Computed values

Q: What does PBEsol ΔSCF on HSE06 geometries give for an added P atom (bonded to 3 C at 1.89 Å; 0.6 Å into the 4H-SiC from the interface at the Si face (0001) of 4H-SiC) at a C dangling bond (backed by three C, a C on a Si site of the top layer) with P in place of the C (charge 0; 0.6 Å into the 4H-SiC from the interface at the Si face (0001) of 4H-SiC) in a stack of 4H-SiC/SiO$_2$ heterostructure formed on the polar faces (model no. 4) (remark: atoms' shifts narrowly missed their lab check; one small model of the interface)?
A: The P 2p3/2 BE (vs. 4H-SiC VBM, calibrated to one measured line) is 129.16 eV.